## Hf2Zr2C in P4/mmm, 1 + 1 superlattice
DFT-r2SCAN results
V/N: 19.4 Å³/atom

## SnNi2Co2Si in #26, 1/1 SL
MS1 results
spin polarisation of the electronic states near the Fermi level: 6.22 %
largest on-site spin moment: 1.261 μ_B

## NiCoPdPt3Ge6 in #6
MACE-MPA-0 (machine-learned potential) results
G_Hill: 36.66 GPa
isotropic Young's modulus in the Voigt–Reuss–Hill (VRH) scheme: 101.0 GPa
frequency of the highest optical mode at Γ in the computed cell: 216.7 cm-1
Voigt-Reuss-Hill Poisson ratio ν_VRH: 0.377
polycrystalline longitudinal sound velocity: 4.056 km/s
transverse elastic wave velocity in the polycrystal: 1.801 km/s

## In2TeSe in #160
PET-OMat-S (machine-learned potential) results
G_Hill: 13.65 GPa
isotropic Young's modulus in the Voigt–Reuss–Hill (VRH) scheme: 36.26 GPa
c11: 54.83 GPa
c12: 30.58 GPa
c13: 23.08 GPa
c33: 53.41 GPa